Calculated properties

hydroxylated monoclinic ZrO2(-111), with 4.5 bridging OH per nm², C atom (in C9H17N2O3Zr; bonded to H, 2 C and Zr; C-C 1.41 to 1.52 Å, C-Zr 2.50 Å; one of 2 alike) of the adsorbed product of the step O-Zr(C5H5)(NMe2)2* + O3 → O-Zr(NMe2)2(C5H5O3)* (earlier: ZrCp(NMe2)3 binds at O-H and loses NMe2 as HNMe2), coverage 0.75 per nm²
functional: PBEsol ΔSCF on r2SCAN+rVV10 geometries
remark: its lab check passed, but had no case like this; the product may have lower forms
core-level C 1s binding energy (from the vacuum level of the adsorbate-free surface, calibrated to one measured line): 288.58 eV

diffusion of the Co self-interstitial along the coincidence interface of B20 CoSi(001) with Ti-terminated TiN(111), domain-matched at 6:15 surface unit cells, 0° twist, TiN carrying strains of 1.5% and -2.4%
functional: DFT-r2SCAN
remark: this method missed its lab check; an idealized interface; the defect's lowest form includes an antisite, and might come apart; the host has moments that may be an artifact; not relaxed in its magnetic state; the interface was relaxed in a higher electronic state
migration barrier (along [100]): 1.89 eV
migration barrier (along [010]): 1.89 eV
migration barrier in the easiest direction minus the bulk's: 0.49 eV
migration barrier in the easiest direction minus the bulk's, plus the segregation energy: -2.68 eV